When an antimony substitutional on scandium in Al7 N8 Sc1 (Cm, #8) (atomically ordered alloy, growth limit most favourable to defect formation, antimony and scandium chemical potentials of 0 and -3.33 eV, respectively, measured from the elements) is calculated with r²SCAN with HSE06 band edges (remark: the host itself is unstable; the chemical potentials are unsure; an unsure finite-size correction; not checked against measurements), the E_form at the VBM (q = -4) is 25.52 eV.
We ran r²SCAN+rVV10 on a free-standing (001) slab of antipolar orthorhombic (Pbca) Hf0.5Zr0.5O2 with 6 cation layers (layered order with alternate Hf and Zr planes, 10.0 × 5.2 × 5.1 Å reference cell for indices, +3% biaxial lattice strain, no surface passivation) (remark: not checked against measurements; the k-mesh can miss a band edge) and found that its ionisation energy (mean of both faces) is 8.04 eV, its E_vac − E_CBM averaged over both faces is 3.92 eV and its calculated electronic band gap (counting any surface states) is 4.12 eV.
When the reaction Si-O + H2 → Si-H + H-O of one molecule with one Si-O bond in methyl-terminated OSG (SiCOH) with Me/Si ≈ 0.67 (Si27C18O45H54 cell) (at one typical 1.61 Å bond of the attacked SiO4 unit, leaving O shared by 2 Si with a bond angle of 145°, transition-state values) is calculated with r²SCAN+rVV10 (remark: the glass is a bond-switching model), the imaginary normal-mode frequency with the remainder of the glass matrix immobilized is 721 cm^-1, the interatomic distance from the attacked Si center to the leaving-group O is 1.85 Å, the Si–H distance (attacked atom to the molecule's attacking atom) is 1.67 Å, the distance between the attacking H of the molecule and the transferred H is 1.21 Å and the internuclear distance r from the migrating H to the leaving-group O is 1.08 Å.
When the coincidence interface of Mo(110) with Ta-terminated WC-type TaN(0001) (coincidence-site match of 15:14 surface cells, θ = 0.4°, TaN strain 1.4%, -0.7%) is calculated with DFT (r2SCAN) (remark: an idealized interface), the nearest-neighbor Mo-N distance across the interface is 3.87 Å and the nearest-neighbor Mo-Ta distance across the interface is 2.72 Å.
When H-passivated Si(110) (one H per top Si atom) in which 0.8 H/nm² have been swapped for Br (surface unit cell of 1.25 nm²) is calculated with rev-vdW-DF2//r²SCAN+rVV10 (remark: r2SCAN+rVV10 missed its lab check on level shifts), the vacuum level offset between the modified and unmodified surfaces (modified minus unmodified), referenced to the bulk-like region of the slab is 0.17 eV.
We ran DFT (r2SCAN) on an interstitial water molecule (undissociated or as an OH pair) in a-InGaZnO4 (at a site beside a void where it rests at charge 0 as two hydroxyls, with O bonded to Zn at 2.09 Å, In at 2.16 Å, In at 2.56 Å, and O bonded to In at 2.16 Å, In at 2.18 Å, Fermi level at the conduction band minimum, against water vapour) (remark: a learned potential made the glass; not checked against measurements, and a related check on crystals missed; without dispersion; one site in one model) and found that its ΔEf (charge 0) is -1.07 eV.
We ran hybrid DFT (HSE06) on a copper substitutional on silicon in zincblende SiGe (an ordered alloy, charge 0, spin 1/2, about Cs symmetry, nucleus: Si with 4 Ge at 2.40 Å, 6.07 Å from the atom with the most spin) (remark: not the lowest state that a search found; not HSE06's ground state; probably depends on the cell's size; a mean over unlike nuclei or directions; sensitive to the k-mesh; the isotropic part lacks core polarization) and found that its weakest principal silicon-29 hyperfine coupling is -3.33 MHz, its ²⁹Si hyperfine parameter A2 (principal values ordered by magnitude) is -3.62 MHz and its largest-magnitude principal value of the ²⁹Si hyperfine tensor is -9.87 MHz.
We ran optB88-vdW//rev-vdW-DF2 on the reaction Mo(N(CH3)2)2N* + H* → Mo(N(CH3)2)N* + HN(CH3)2* on Mo/N-terminated β-Mo2N(001) (remark: this method puts whole depositions too far uphill) and found that its ΔE_rxn (species adsorbed separately) is 0.71 eV.
When water-induced Si–O bond scission in aqueous Si(OH)3-OSi(OH)3 (a molecular model of SiO2) (no further explicit waters, etchant at 1 mol/L, associative path) is calculated with ωB97M-V/SMD//B3LYP-D4 (remark: this method missed its lab check), the Gibbs free energy of activation ΔG‡ at 25 °C for the greatest climb from the reactants or any previously reached minimum is 135.2 kJ/mol and the per-bond log10 TST rate (rate in s⁻¹) in water alone at T = 25 °C is -10.9.
When an iron substitutional on hafnium in monoclinic hafnium oxide (P21/c, #14) (charge -1, spin 5/2, about C1 symmetry, nucleus: O with 1 Fe at 1.97 Å and 2 Hf at 2.05 to 2.11 Å, 1.97 Å from the atom with the most spin) is calculated with r²SCAN on HSE06 geometries (remark: in a test radical the isotropic part was over 25% off the all-electron value), the ¹⁷O hyperfine coupling (Axx + Ayy + Azz)/3 is -15.5 MHz and the b(¹⁷O) in A∥ = a + 2b is -2.48 MHz.
We ran HSE06 on r²SCAN geometries on an In atom (bonded to 5 O at 2.12 to 2.24 Å) in amorphous In-Zn mixed oxide with a molar In-to-Zn ratio of 1:3 (melt-quench model no. 4, without defects) (remark: such values missed their lab check, which had only other elements; a learned potential made the glass; the sign means little, as η is near 1) and found that its ¹¹⁵In NQCC (C_Q) is -170 MHz.
When Al1 N3 Ti4 (P63/mmc, #194) (structure optimized with r2SCAN) is calculated with LAK, the average Fermi velocity is 3.26 ×10⁵ m/s.
We ran DLPNO-CCSD(T)/CBS//B3LYP-D4 plus ωB97M-V/SMD solvation on HF attack on Si(OH)3-CH2SiH3 (a cluster representing SiC or SiCO) in water leading to Si–C cleavage (dissociative route in 1 M etchant with 3 extra explicit solvent waters) (remark: this method missed its lab check; in ωB97M-V/SMD it lies below a neighboring minimum, so is no barrier from that side) and found that its Gibbs free energy of TS2 (Si–C bond cleavage with H transfer) relative to the separated reactants at 25 °C is 166.6 kJ/mol.
We ran optB88-vdW//rev-vdW-DF2 on Ru–ring bond cleavage in Ru(cyclo[CH2CHCHCHCHCH])(C6H6)* on Ru(0001) to give adsorbed Ru(C6H6) and adsorbed cyclo[CH2CHCHCHCHCH] (remark: the same calculation in rev-vdW-DF2 missed its lab check; the barrier may be far too high, as the path may not begin at the reactant's lowest pose) and found that its barrier height from the adsorbed reactant to the transition state is 0.67 eV.
We ran r²SCAN+rVV10 on the reaction O-H* + AlMe2(OiPr) → O-AlMe2* + iPrOH (AlMe2(OiPr) = isopropoxodimethylaluminium) at a full inhibitor layer of bis(dimethylamino)dimethylsilane (bound by SiMe2(NMe2)2 + H* → SiC4H12N* + C2H7N; 2.1 per nm²), less one molecule per cell, on a-SiO2 with a surface OH coverage of 4.1 per nm² (1.45 nm² surface unit cell) (remark: one patch of a glass that a learned potential made; the reference layer relaxed to a lower form; the slab has a lower form) and found that its Bader atomic charge of the H atom taking part in the reaction, at the transition state is 0.64 e and its Bader atomic charge of the Al atom taking part in the reaction, at the transition state is 2.44 e.
When missing oxygen atom in amorphous In-Ga oxide with an In-to-Ga atomic ratio of 2:1 (180-atom supercell, sample 5) is calculated with r²SCAN + transition-state theory (remark: a learned potential made the glass; not checked against measurements; corrected for the glass's own relaxation), the diffusion activation energy of the defect (charge state +2, 100–400 °C) is 1.23 eV and the log₁₀(D₀ / cm² s⁻¹) for charge state +2, 100–400 °C is -1.6.
When the (111) surface plane of platinum silicide (PtSi) (Pnma, #62) (outer planes as cut: Si/Pt/Pt/Si at depths of 0.0/0.8/1.1/1.9 Å, axes: 5.7 × 3.6 × 6.0 Å) is calculated with rev-vdW-DF2 (remark: not checked against measurements; the surface reconstructs far from this termination), the surface energy σ is 1.55 J/m2.
We ran HSE06-D3//r²SCAN+rVV10 on HF on substrate-free monolayer h-BN (molecularly adsorbed at 0.74 per nm²) (remark: not checked against measurements) and found that its adsorption energy, defined as E(adsorbate/surface) − E(surface) − E(free adsorbate) is -0.19 eV.
When polar orthorhombic (Pca21) HfO2 with Ce on 12.5% of the cation sites, with the dopants filling adjacent cation planes in turn, normal to the polar phase's c axis (stress-free, Hf28Ce4O64 cell) is calculated with hybrid DFT (HSE06) (remark: not checked against measurements), the calculated electronic band gap (counting any defect levels) is 4.00 eV.
We ran PBE0-D3(BJ)//ωB97X-D3(BJ) on the gas-phase dissociative ionization e⁻ + PHMe → PH⁺ + CH3 + 2 e⁻ (remark: not checked against measurements) and found that its Eth (thermochemical, 0 K) is 13.12 eV.
When an O vacancy holding one H (charge 0; as H on metal; the missing O was bonded to 3 In; nearest metals In at 2.0 Å, In at 2.1 Å, In at 2.1 Å, Ga at 3.5 Å and In at 3.8 Å) in a-In–Ga–Zn–O with cation ratio In:Ga:Zn = 3:1:1 is calculated with DFT (r2SCAN) (remark: not checked against measurements; a learned potential made the glass; it may ionize in a larger cell; this form is never the stable one in HSE06), the overall ESR hyperfine broadening from In, Ga and H nuclei (standard deviation σ) is 464.3 mT, the root-mean-square width of the entire electron spin resonance spectrum arising from indium, gallium and hydrogen hyperfine interactions (neglecting the nucleus that broadens it most) is 34.5 mT and the spin PR (fraction of the ~170-atom supercell) is 0.039.
We ran HSE06 on r²SCAN geometries on an In atom (neighbours O at 2.14, 2.15, 2.17, 2.19, 2.22 and 2.39 Å; nearest metal Ga at 3.04 Å; 4.05 Å from the defect) at an O vacancy holding two H (charge +1; as H2; the missing O was bonded to 1 In and 2 Ga; nearest metals Ga at 2.1 Å, In at 2.5 Å, Ga at 2.6 Å, Ga at 2.9 Å and Ga at 3.4 Å) in amorphous In-Ga-Zn oxide (In:Ga:Zn = 1:4:1) (remark: a learned potential made the glass; this form is never the stable one in HSE06) and found that its spin-up minus spin-down s-electron count in the atomic PAW sphere is 0.002 electrons, its p-projected spin density integrated over the atomic PAW sphere is 0.000 electrons and its local d spin magnetization in the PAW sphere is 0.000 electrons.
When a single Rh adatom on Rh(111) under 1.5% of biaxial compression is calculated with DFT (PBEsol) (remark: the same calculation in r2SCAN+rVV10 missed its lab check on metal adatoms), the Ead, free-atom reference (negative for exothermic adsorption) is -4.950 eV.
We ran optB88-vdW//r²SCAN+rVV10 on MoO2Cl2 adsorbed on a full inhibitor layer of trimethoxy(phenyl)silane (bound by SiPh(OMe)3 → SiC8H11O2* + CH3O*; 1.1 per nm²) on bare TiN(100) (1.78 nm² cell) (remark: not checked against measurements; its electronic state is in doubt) and found that its molecular E_ads, negative for exothermic adsorption is -4.75 eV.
When the Si-Si bond-breaking attack of OH⁻(aq) on the Si(SiH3)2F-SiH3 cluster model of silicon (microsolvated by 3 extra waters, 1 mol/L etchant, associative route) is calculated with DLPNO-CCSD(T)/CBS//B3LYP-D4 plus ωB97M-V/SMD solvation (remark: this method missed its lab check; the change with temperature is unreliable; rough, as its top isn't a saddle), the log10 of the per-bond transition state theory rate in s⁻¹ at 80 °C in 1 M etchant is 7.4.
When dissociative electron attachment to gas-phase SiBr2I yielding SiBrI⁻ + Br is calculated with PBE0-D3(BJ)//ωB97X-D3(BJ) (remark: not checked against measurements), the Eth (thermochemical, 0 K) is 0.70 eV.
We ran optB88-vdW//rev-vdW-DF2 on the step in which adsorbed CH3C(O)NCH2 and adsorbed O react to give adsorbed CH3C(O)NCH and adsorbed OH on Cu(111) (remark: not checked against measurements) and found that its ΔE_rxn (species adsorbed separately) is 0.25 eV.
We ran ωB97M-V//PBE0-D3(BJ) on the gas-phase reaction MoO2Br2 → MoO2Br + Br and found that its BDE_298 is 329.2 kJ/mol, its ΔG (298 K, 1 bar) is 285 kJ/mol, its ΔG (500 K, 1 bar) is 255 kJ/mol and its ΔG (700 K, 1 bar) is 225 kJ/mol.
We ran B2GP-PLYP-D3(BJ)//ωB97X-D3(BJ) on the gas-phase dissociative electron attachment e⁻ + Mo(allyl) → Mo⁻ + allyl (remark: not checked against measurements) and found that its Eth (thermochemical, 0 K) is 1.44 eV.
We ran harmonic transition-state theory on optB88-vdW//rev-vdW-DF2 on the surface dissociation step PF2* + * → PF* + F* on Al/Rh-terminated RhAl(110) (remark: the same calculation in rev-vdW-DF2 missed its lab check on barriers; the saddle has no imaginary mode on a rigid slab) and found that its log10 kf(200 °C) in s⁻¹ is 10.6, its log10 kf(300 °C) in s⁻¹ is 11.0, its log10 kf(400 °C) in s⁻¹ is 11.3 and its log10 of the reverse reaction rate per site in s⁻¹ at unit coverages and 300 °C is 8.7.
We ran r²SCAN+rVV10 on aluminum- and fluorine-doped tetragonal ZrO2 (space group P42/nmc) with Al on 6.25% of the cation sites and F on 3.12% of the anion sites (stress-free, Zr30Al2O62F2 SQS supercell, one configuration) (remark: not checked against measurements) and found that its smallest pseudocubic lattice constant is 5.067 Å, its bpc (apc ≤ bpc ≤ cpc) is 5.071 Å and its longest pseudocubic lattice parameter is 5.209 Å.
When the exit-channel complex of the gas-phase WCl5 + AlH3 → WHCl4 + AlH2Cl ligand exchange (in the doublet electronic state) is calculated with PW6B95-D3(BJ)//ωB97X-D3(BJ) (ωB97X-V for some structures) (remark: not checked against measurements; strong spin-orbit coupling is left out), the H − H(separated reactants) at 298 K is -229.1 kJ/mol.